Calculated properties

According to HSE06, O on As's site next to interstitial H in zinc-blende GaAs in F-43m (charge +1, spin 1/2, about Cs symmetry, nucleus: As with 4 Ga at 2.45 Å, 6.09 Å from the atom with the most spin, mean of 2 alike) (remark: this charge is never the stable one; the isotropic part lacks core polarization; in a test radical the isotropic part was over 25% off the all-electron value) has a principal ⁷⁵As hyperfine value (smallest in size) of 27.7 MHz, a principal ⁷⁵As hyperfine value (middle in size) of 28.5 MHz and a principal ⁷⁵As hyperfine value (largest in size) of 46.0 MHz.